Simulation summary

Crystal, System, Theory, Remark, Result
amorphous In-Ga-Zn oxide (In:Ga:Zn = 1:2:1), hydroxyl's O at interstitial H (charge +1), LAK with a full core hole on r2SCAN geometries, such values missed their lab check; a learned potential made the glass; some sites include a lasting rearrangement of the glass, "O K-edge centroid scatter (1σ, 32 sites) 0.28 eV; O K-edge XAS centroid (528–548 eV, 1 eV broadening, calibrated to the measured ZnO peak, averaged over the 8 O sites bonded to 2 Ga) 539.49 eV; mean O K-edge absorption centroid energy of the 5 O atoms bonded to 1 Ga and 1 Zn (window 528–548 eV, broadening 1 eV, energy scale calibrated to the measured peak of ZnO) 539.48 eV; mean O K-edge absorption centroid energy of the 3 O atoms bonded to 2 In and 1 Zn (window 528–548 eV, broadening 1 eV, energy scale calibrated to the measured peak of ZnO) 539.13 eV; mean O K-edge absorption centroid energy of the 5 O atoms bonded to 1 In and 1 Ga (window 528–548 eV, broadening 1 eV, energy scale calibrated to the measured peak of ZnO) 539.62 eV; 3-site mean of the normalised first moment M_1/M_0 of the O K-edge XAS for absorbers bonded to 1 In, 1 Ga and 1 Zn (528–548 eV integration window, 1 eV broadening, calibrated against the measured ZnO peak) 539.55 eV"
amorphous In-Ga-Zn-O (In:Ga:Zn = 1:4:1), hydroxyl's O at interstitial H (charge +1), LAK with a full core hole on r2SCAN geometries, such values missed their lab check; a learned potential made the glass; some sites include a lasting rearrangement of the glass, "O K-edge centroid scatter (1σ, 32 sites) 0.32 eV; O K-edge XAS centroid (528–548 eV, 1 eV broadening, calibrated to the measured ZnO peak, averaged over the 7 O sites bonded to 2 Ga) 539.61 eV; mean O K-edge absorption centroid energy of the 6 O atoms bonded to 1 Ga and 1 Zn (window 528–548 eV, broadening 1 eV, energy scale calibrated to the measured peak of ZnO) 539.56 eV; mean O K-edge absorption centroid energy of the 6 O atoms bonded to 1 In and 1 Ga (window 528–548 eV, broadening 1 eV, energy scale calibrated to the measured peak of ZnO) 539.40 eV; mean O K-edge absorption centroid energy of the 3 O atoms bonded to 1 In and 2 Ga (window 528–548 eV, broadening 1 eV, energy scale calibrated to the measured peak of ZnO) 539.69 eV; 4-site mean of the normalised first moment M_1/M_0 of the O K-edge XAS for absorbers bonded to 1 In, 1 Ga and 1 Zn (528–548 eV integration window, 1 eV broadening, calibrated against the measured ZnO peak) 539.52 eV"